First-principles data

We ran rev-vdW-DF2 on the N adatom on the stepped Mo(321) surface (least tightly bound of 3 adsorbed N per cell (5.4 per nm²), on its energetically most favorable site, with the others kept on the surface) and found that its vibrational frequency of N in the fixed host (lowest of three modes) is 332 cm⁻¹, its vibrational frequency of N in the fixed host (middle of three modes) is 449 cm⁻¹ and its vibrational frequency of N in the fixed host (highest of three modes) is 580 cm⁻¹.
We ran ωB97M-V//r²SCAN+rVV10 on the reaction La* + 3 Cl* + 2 NH3(g) → La vacancy + LaCl(NH2)2(g) + 2 HCl(g) at a top La atom (originally bonded to 8 Cl) on LaCl₃(101̄0) surface (surface unit cell of 1.96 nm²) (remark: r2SCAN+rVV10 missed its lab check on which materials etch) and found that its overall reaction energy per atom removed is 8.29 eV.
We ran r²SCAN on r²SCAN+rVV10 geometries on an F atom (in FXe; bonded to Xe) of reacted XeF2 (split into FXe (on O) and F (on In)) on bare (111) slab of bixbyite-phase In₂O₃ (surface coverage 0.56 nm⁻²) (remark: other products may be lower) and found that its Bader charge of F (ground state) is -0.60 e.
When O interstitial in amorphous In-Ga-Zn-O (In:Ga:Zn = 3:1:2) (at a site where it rests at charge 0 as a peroxide ion, with O bonded to Ga at 1.86 Å, In at 2.27 Å, and O bonded to Zn at 2.02 Å, In at 2.32 Å, Fermi level at the conduction band minimum, against ½O2) is calculated with DD-PBE0 (remark: a learned potential made the glass; not checked against measurements, and a related check on crystals missed; a single hole may be bound too weakly; one site in one model), the formation energy (charge -1) is 0.31 eV.
When an O atom (bonded to 2 In and 1 Ga; 2.86 Å from the defect) at interstitial H (charge -1; as H on metal; nearest metals Ga at 1.7 Å, In at 1.9 Å, In at 2.4 Å, Ga at 2.9 Å and Ga at 3.4 Å) in amorphous InGaO_x (In/Ga = 1/2) is calculated with HSE06 on r²SCAN geometries (remark: such values missed their lab check; a learned potential made the glass; usually not the lowest form at this charge), the quadrupole coupling C_Q of ¹⁷O is 5.17 MHz.
When one impact of a neutral 50 eV Ar atom on hydroxylated monoclinic HfO2(-111), with 2.3 terminal OH, 2.3 bridging OH and 2.3 H2O per nm² (along the normal, straight-in line passing 1.16 Å from H (z = +0.2 Å) and 1.18 Å from O (z = −0.3 Å), z from the top, slab at 0 K) is calculated with RPBE on r²SCAN geometries (remark: not checked against measurements; a longer run might end differently; one trajectory, not a mean), the lasting energy change (of the relaxed slab and whatever left it, at rest, over the untouched slab and the free projectile) is 0.88 eV.
We ran r²SCAN ΔSCF on the As_{N}-Be_{Ga} complex in GaN (charge +1, atom: As with 1 Be at 2.21 Å, 1 N at 2.22 Å and 3 Ga at 2.30 to 2.50 Å, part of the defect) (remark: such values missed their lab check) and found that its core-level As 3d binding-energy shift (relative to As on Ga's site at charge +2) is -3.59 eV, its initial-state part of the As 3d shift (relative to As on Ga's site at charge +2) is -3.33 eV and its final-state (screening) part of the As 3d shift (relative to As on Ga's site at charge +2) is -0.26 eV.
We ran PBEsol on the band of the O-H stretch of hydrogen-bonded OH bonded to two Al (2 modes per cell) at the reacting site before the step O-H* + Ru(EtCp)2 → O-Ru(EtCp)* + EtCpH on OH-terminated α-Al₂O₃(0001) with 15.3 bridging OH nm⁻² (1.4 nm² supercell) (remark: not checked against measurements; rough, from few k-points) and found that its infrared intensity (per cell, summed over both in-plane directions) is 1400 km/mol.
When an O atom (bonded to 2 In and 1 Zn; to 1 In, 2 Ga and 1 Zn without the defect; 2.55 Å from the defect) at an O vacancy (charge +2; the missing O was bonded to 2 Ga and 1 Zn; nearest metals Zn at 2.2 Å, In at 2.5 Å, Ga at 2.7 Å, Ga at 3.0 Å and Zn at 3.2 Å) in amorphous 2:3:1 indium-gallium-zinc oxide is calculated with HSE06 on r²SCAN geometries (remark: such values missed their lab check; a learned potential made the glass), the quadrupole coupling C_Q of ¹⁷O is 5.06 MHz.
We ran r2SCAN on Mg on Zr's site next to N on O's site in monoclinic ZrO2 [P21/c] (charge +2, at a 3-fold site of O, C1 symmetry, local vibrational mode: the 2nd highest of 2, an asymmetric O-N-O stretch) (remark: its lab check passed, but had no case like this) and found that its harmonic wavenumber is 915 cm-1, its harmonic wavenumber (¹⁵N in place of ¹⁴N at the defect's N) is 898 cm-1 and its harmonic wavenumber (¹⁸O in place of ¹⁶O at an O 1.37 Å from the defect's N) is 898 cm-1.
We ran rev-vdW-DF2 on Ir(C₂H₄)₂(acetylacetonate) adsorbed on the Ir(211) surface pre-covered by 7.7 O atoms per nm² (1.82 nm² cell, acac: acetylacetonate) (remark: this method missed its lab check on clean surfaces) and found that its adsorption energy (negative if bound) is -2.16 eV.
When the pre-reaction complex of the gas-phase ligand exchange AlH(CH₃)₂ + TiCl₄ → AlH(CH₃)Cl + Ti(CH₃)Cl₃ (singlet spin state) is calculated with PBE0-D3(BJ)//ωB97X-D3(BJ) (remark: not checked against measurements), the enthalpy at 298 K relative to the separated reactants is -88.5 kJ/mol.
We ran harmonic transition-state theory on rev-vdW-DF2 on the reaction AlH(CH3)2* → AlH(CH3)* + CH3* on Al-terminated γ-TiAl(110) precovered with 10.2 CH3 per nm² (1.37 nm² surface supercell) (remark: this method missed its lab check on clean surfaces' barriers; the layer has a lower arrangement that the search missed; the surface itself rearranges; the layer rearranges into a higher form than its reference, and a lower one may exist; may include a further rebuilding of the surface; may be too fast, as any rise to the separated fragments isn't counted) and found that its log10 of the reaction probability per collision from the gas (300 °C, if the layer doesn't block it) is -27.9.
We ran PBEsol at r²SCAN's lattice on P on Ge's site in alpha-quartz GeO2 [P3121] (charge +1, C2 symmetry, local vibrational mode: the 3rd highest of 9) (remark: its lab check passed, but had no case like this) and found that its harmonic wavenumber is 1044 cm-1.
When C on N's site next to interstitial H in beta-Si3N4 [P63/m] (on the N site with 3 Si neighbours at a mean 1.73 Å, net spin 0 μB at charge +2 and 1 μB at charge +1, in a metastable form at charge +1) is calculated with DD-r²SCAN + one-dimensional multiphonon theory with HSE06 coupling (remark: a lower electronic state was found; one charge is never the lowest (negative U); the pair isn't bound at some charges; one vibration describes it poorly; such values missed their lab check badly, and real capture can be far faster), the direct multiphonon capture cross-section at 300 K (hole capture at charge +1) is 1.4e-21 cm².
We ran r²SCAN+rVV10 on the band of the wag of NH2 bonded to two Ru (2 modes per cell) at the reacting site after the step N2H4 → NH2* + NH2* (N2H4 dissociates at its N-N bond) on bare (0001)-oriented Ru (1.0 nm² supercell) (remark: not checked against measurements; the product may have lower forms) and found that its infrared intensity (per cell, field normal to the surface) is 0.0 km/mol.
When an O atom (bonded to 3 Ga and 1 Zn; to 3 Ga without the defect; 3.04 Å from the defect) at interstitial H (charge -1; as H on metal; nearest metals Ga at 1.5 Å, Ga at 2.6 Å, Ga at 2.6 Å, In at 2.9 Å and Zn at 3.2 Å) in amorphous 1:4:1 indium-gallium-zinc oxide is calculated with HSE06 on r²SCAN geometries (remark: such values missed their lab check; a learned potential made the glass; usually not the lowest form at this charge; includes a lasting rearrangement of the glass), the quadrupole coupling C_Q of ¹⁷O is 4.58 MHz.
When the etch step (*NH)SiF2(CH3) + HCl(g) → *NH2 + SiClF2(CH3)(g) (HCl breaking the last Si-N back bond) on low-cristobalite SiO₂(101) carrying 4.9 single silanol (≡Si–OH) sites per nm² (1.63 nm² supercell) is calculated with RPBE//r²SCAN+rVV10 (remark: not checked against measurements), the adsorption energy before reaction (negative if bound) is 0.07 eV, the reaction energy (from the separated reactants to the separated products) is -0.35 eV, the reaction energy (from the separated reactants to the separated products, at the best site found) is -0.39 eV, the reaction energy (from the separated reactants to the adsorbed products, before desorption) is -0.27 eV and the desorption energy of the gaseous product is -0.08 eV.
When the second intermediate in the aqueous cleavage of the Ge-O bond of Ge(OH)3-OSiH3 (a cluster model of SiGe's oxide) by acid hydrolysis with H3O⁺ (1 further explicit water, etchant at 1 mol/L, associative path; at this point: adduct) is calculated with ωB97M-V/SMD//B3LYP-D4, the Ge-O Wiberg bond order (bond to the leaving group) is 0.45, the intrinsic atomic orbital charge on the central Ge is 1.76 e and the intrinsic atomic orbital charge on the leaving O is -0.82 e.
We ran one-shot HSE06 on r²SCAN+rVV10 orbitals and geometries on a slab model of the orthorhombic Pca21 Hf₀.₅Zr₀.₅O₂ (011) surface (free-standing, 8 cation layers) (polar axis along c, alternating Hf and Zr planes, 1 H₂O adsorbed on each surface and 1 H⁺ transferred from the positive to the negative surface per 37 Å² cell) (remark: not checked against measurements; the bare film is only metastable) and found that its energy change from the bare film (per cell, taking up H2O, negative if favorable) is -4.053 eV.
We ran r2SCAN on Be on Ga's site next to Ca on Ga's site in beta-Ga2O3 [C2/m] (charge 0, at a 6-fold site of Ga and a 4-fold site of Ga, C1 symmetry, local vibrational mode: the 2nd highest of 2, shared by the defect's O and Be) and found that its share of the mode's kinetic energy (on the defect's Be) is 0.34, its share of the mode's kinetic energy (on an O 1.51 Å from the defect's O) is 0.31, its share of the mode's kinetic energy (on the defect's O) is 0.25 and its share of the mode's kinetic energy (on an O 1.58 Å from the defect's Be) is 0.05.
When a parallel-plate capacitor of wurtzite-type Al₀.₈₆Sc₀.₁₄N(0001) with both Ni(111) plates grounded (8 cation layers thick, ordered alloy with minority cations in zigzag chains, fcc Ni strained to match the film, abrupt interfaces, single domain) is calculated with r²SCAN+rVV10 (remark: not checked against measurements), the out-of-plane electric field in the film (negative if it opposes the polarization) is 1.4 MV/cm.
We ran r2SCAN on rock salt AlN with Be on 16.7% of the cation sites and Sn on 16.7% of the cation sites (stress-free, one quasi-random Al32Be8Sn8N48 cell) (remark: the same calculation in r2SCAN+rVV10 missed its lab check) and found that its energy relative to the wurtzite phase is 454.9 meV per formula unit.
We ran PBEsol on interstitial fluorine in an m-HfO₂(001) stack contacted on both sides by TiN(111) electrodes (interface #1, 1.3 Å from the electrode's outermost atomic layer, 6.3×10¹³/cm²) (remark: one site in one model) and found that its number of Bader electrons that the electrode gains from the defect is -0.39 and its Bader charge of the F atom is -0.82 e.